Simulation summary

Q: What does DFT (r2SCAN) give for Na2YbC2O6F (C2/c, monoclinic)?
A: The formation energy is -2.3 eV per atom.

Task: estimate the DFT (r2SCAN) result for CaLaGa2 (Amm2).
Answer: formation energy -0.6 eV per atom

Task: estimate the r²SCAN+rVV10 result for La6SiAs2Te3 (C2/m).
Answer: formation energy -1.7 eV per atom

Task: estimate the DFT (r2SCAN) result for Pd5Fe2Mn (Pbam, orthorhombic).
Answer: formation energy -0.2 eV per atom